Computed values

We ran ωB97M-V//r2SCAN+rVV10 with a CCSD(T) cluster correction on the reaction H* + H* → H2(g) (recombinative desorption) with one atom from each of two neighbouring top atoms that aren't dimerised (SiH-H and GeH-H) on H-covered Si(001)-2×1 (2.36 nm² supercell) (remark: r2SCAN+rVV10 missed its lab check on barriers; a lower path may exist) and found that its ΔE‡ is 2.65 eV and its activation energy of the reverse reaction starting from the adsorbed products is 2.59 eV.
When the reaction C7H5O2* + H* → C6H6 + CO2* at a full inhibitor layer of benzoic acid (bound by PhCOOH + NH2* → C7H5O2* + NH3; 4.3 per nm²) on a-Si3N4 surface bearing 4.3 NH2 groups and 4.3 NH groups per nm² (surface cell area 1.16 nm²) is calculated with HSE06-D3(BJ)//r2SCAN+rVV10 (remark: r2SCAN+rVV10 missed its lab check on layers' densities and losses; its edge-sharing tetrahedra may be unusually reactive; one patch of a glass that a learned potential made; the slab has a lower form), the energy barrier to reaction is 4.03 eV, the ΔE_rxn to the adsorbed products is 0.35 eV, the ΔE_rxn (separated products) is 0.97 eV and the by-product desorption energy is 0.62 eV.